r2SCAN+rVV10 run on CrTa2S6 (P-31m) finished: energy barrier for interlayer sliding = 2.29 meV/Å², sliding energy barrier (higher value if there are two interlayer gaps) = 2.29 meV/Å²
r2SCAN+rVV10 run on 2H-NbSe2 (P63/mmc) finished: energy barrier for interlayer sliding = 1.86 meV/Å², sliding energy barrier (higher value if there are two interlayer gaps) = 1.86 meV/Å²
r2SCAN+D4 run on Sb3AsTe6 (Cm) finished: energy barrier for interlayer sliding = 2.23 meV/Å²
r2SCAN+rVV10 run on 1T-RhTe2 finished: energy barrier for interlayer sliding = 14.04 meV/Å², sliding energy barrier (higher value if there are two interlayer gaps) = 14.04 meV/Å²
optB86b-vdW run on GaTbI (P-3m1) finished: energy barrier for interlayer sliding = 1.30 meV/Å², sliding energy barrier (higher value if there are two interlayer gaps) = 1.30 meV/Å²
r2SCAN+rVV10 run on HfTeSe4 (P2/m) finished: energy barrier for interlayer sliding = 1.79 meV/Å², sliding energy barrier (higher value if there are two interlayer gaps) = 1.79 meV/Å²
optB86b-vdW run on Sc2SBr2 (R-3m) finished: energy barrier for interlayer sliding = 1.02 meV/Å², sliding energy barrier (higher value if there are two interlayer gaps) = 1.02 meV/Å²
r2SCAN+D4 run on ordered Zr0.5Ti0.5Te2 (P2/m) finished: energy barrier for interlayer sliding = 2.91 meV/Å², sliding energy barrier (higher value if there are two interlayer gaps) = 2.91 meV/Å²